DFT results

r2SCAN run on Sc4IrSb (P21/m) finished: formation energy = -0.79 eV/atom
r2SCAN+rVV10 run on BiGdI2O2 (P4mm, tetragonal) finished: formation energy = -2.04 eV/atom
r2SCAN run on AuCuSr3 (C2/m, monoclinic) finished: formation energy = -0.32 eV/atom
r2SCAN+rVV10 run on BaBi2 (C2/m) finished: formation energy = -0.73 eV/atom
r2SCAN run on AgO4W (P2/c, monoclinic) finished: formation energy = -1.56 eV/atom
r2SCAN run on Au2ScSr (Fm-3m, cubic) finished: formation energy = -0.61 eV/atom
r2SCAN run on N3PSi (Cc, monoclinic) finished: formation energy = -0.81 eV/atom
r2SCAN run on Pd8SnAs2 (C2/m) finished: formation energy = -0.41 eV/atom
r2SCAN run on MgRh2Si2 (I4/mmm, tetragonal) finished: formation energy = -0.75 eV/atom
r2SCAN run on CuGaPt14 (Amm2, orthorhombic) finished: formation energy = -0.11 eV/atom
r2SCAN run on MnSe8Ti4 (R-3m, rhombohedral) finished: formation energy = -1.25 eV/atom
r2SCAN+U run on CrCs2O12Pu3 (C2/m, monoclinic) finished: formation energy = -2.44 eV/atom
r2SCAN run on Au2Ho2Sn (P42/mnm, tetragonal) finished: formation energy = -0.94 eV/atom
r2SCAN+rVV10 run on Bi5La (Cmmm, orthorhombic) finished: formation energy = -0.35 eV/atom
r2SCAN run on LiNpN2 (I41/amd) finished: formation energy = -1.27 eV/atom
r2SCAN+rVV10 run on C2H12B2N2 (P21/c, monoclinic) finished: formation energy = -0.25 eV/atom
r2SCAN+rVV10 run on Ce2KRb3Se6 (C2/m, monoclinic) finished: formation energy = -1.70 eV/atom
r2SCAN run on AuCuNi (Cmcm, orthorhombic) finished: formation energy = 0.05 eV/atom
r2SCAN run on InSnV6 (Pm-3, cubic) finished: formation energy = -0.07 eV/atom
r2SCAN run on PaS2 (P-62m, hexagonal) finished: formation energy = -1.92 eV/atom
r2SCAN run on Sr3RhAmO6 (R-3c) finished: formation energy = -2.64 eV/atom
r2SCAN+U+rVV10 run on CrFr2I6 (Fm-3m, cubic) finished: formation energy = -1.02 eV/atom
r2SCAN+U+rVV10 run on CsAgMn2I8 (R-3) finished: formation energy = -0.68 eV/atom
r2SCAN+rVV10 run on AgBr6NaRu (P-31c, trigonal) finished: formation energy = -0.66 eV/atom